First-principles data

Compound & Case & Method & Remark & Result \\
\hline
ZnEt2 adsorbed on bare α-MoO3(010) & adsorbed without dissociation, 0.77/nm² & HSE06-D3//r2SCAN+rVV10 & not checked against measurements; the program warned about an electronic state; the gap nearly closes, so it's sensitive to the cell and method; at best metastable, as a reacted form is lower in r2SCAN+rVV10 & electronic adsorption energy ΔE_ads, exothermic negative -0.46 eV \\
adsorbed SiO on Ru(10-15) & - & r2SCAN+rVV10//rev-vdW-DF2 & the same calculation in rev-vdW-DF2 missed its lab check & adsorbate binding energy (negative = attractive) -4.82 eV; formation energy relative to H2O(g), SiH4(g) and H2(g) -3.06 eV \\
H2S adsorbed on an α-cristobalite SiO2(101) slab carrying 4.9 Si-CH3 per nm² & adsorbed without dissociation, 0.61/nm² & RPBE-D3//r2SCAN+rVV10 & not checked against measurements & electronic adsorption energy ΔE_ads, exothermic negative -0.26 eV \\
atomic Cl adsorbed on the clean RuO2(110) surface & 0.85 adsorbates per nm² & r2SCAN+rVV10 & this method missed its lab check; the slab's magnetism is unchecked; the slab's magnetism is probably much exaggerated & electronic adsorption energy ΔE_ads, exothermic negative -2.98 eV; binding energy relative to ½ Cl2 (negative = more stable than ½ Cl2) -1.67 eV \\
SiH4 adsorbed on Si-terminated TiSi(210) (axes b < c < a) & - & RPBE//rev-vdW-DF2 & the same calculation in rev-vdW-DF2 missed its lab check & adsorbate binding energy (negative = attractive) -0.48 eV \\
N2H4 on the bare rhodium (111) surface & adsorbed without dissociation, 1.01/nm² & vdW-DF2 & the same calculation in r2SCAN+rVV10 missed its lab check & electronic adsorption energy ΔE_ads, exothermic negative -1.03 eV \\
CO adsorbed on bare α-Al2O3(0001) & coverage 0.73 per nm², intact & ωB97M-V//r2SCAN+rVV10 & - & electronic adsorption energy ΔE_ads, exothermic negative -0.63 eV \\
Al(C2H5)2Cl* on Al-terminated RuAl(100) & - & rev-vdW-DF2 & this method missed its lab check & adsorbate binding energy (negative = attractive) -1.95 eV; formation energy referenced to solid Al and gas-phase CH4, HCl and H2 -0.22 eV \\
CH4 adsorbed on Si(100)-(2×1), with one H on each dimer atom & coverage 0.85 per nm², intact & CCSD(T)-corrected RPA+rSE//r2SCAN+rVV10 & not checked against measurements & electronic adsorption energy ΔE_ads, exothermic negative -0.12 eV \\
adsorbed CH3CCH on Mo(321) & - & optB88-vdW//rev-vdW-DF2 & the same calculation in rev-vdW-DF2 missed its lab check & adsorbate binding energy (negative = attractive) -3.59 eV; formation energy (reference species: CH4(g), H2(g)) 1.18 eV \\
SiH(NMe2)3 adsorbed on TiN(111), with a full layer of O in the places of the next N & adsorbed without dissociation, 1.08/nm² & r2SCAN+rVV10 & not checked against measurements; an idealized termination; at best metastable, as a reacted form is lower in r2SCAN+rVV10; a bond of the surface opens & electronic adsorption energy ΔE_ads, exothermic negative -1.48 eV \\
SiI3N(CH3)2* on Si-terminated NbSi2(10-12) & - & RPBE//rev-vdW-DF2 & the same calculation in rev-vdW-DF2 missed its lab check & adsorbate binding energy (negative = attractive) 0.55 eV; formation energy relative to CH4(g), NH3(g), SiH4(g), HI(g) and H2(g) 0.76 eV \\
SiH3(NMe2) adsorbed on Si0.5Ge0.5(100)-(2×1), with one H on each dimer atom & adsorbed without dissociation, 0.82/nm² & RPBE-D3//r2SCAN+rVV10 & not checked against measurements; one random arrangement of the alloy & electronic adsorption energy ΔE_ads, exothermic negative -0.34 eV \\
O3 on the bare aluminum (111) surface & adsorbed without dissociation, 0.91/nm² & r2SCAN+rVV10 & this method missed its lab check; a lower site may have been missed; at best metastable, as a reacted form is lower in r2SCAN+rVV10 & electronic adsorption energy ΔE_ads, exothermic negative -4.38 eV \\
CH3N(CH3)CH2C(CH3)O* on Si-terminated NiSi2(111) & - & r2SCAN+rVV10//rev-vdW-DF2 & the same calculation in rev-vdW-DF2 missed its lab check & adsorbate binding energy (negative = attractive) -2.09 eV; formation energy w.r.t. CH4(g) + H2O(g) + NH3(g) + H2(g) 4.01 eV \\
SiO on Al-terminated θ-CuAl2(001) & - & optB88-vdW//rev-vdW-DF2 & the same calculation in rev-vdW-DF2 missed its lab check & adsorbate binding energy (negative = attractive) -2.63 eV; formation energy relative to H2O(g), SiH4(g) and H2(g) -1.41 eV \\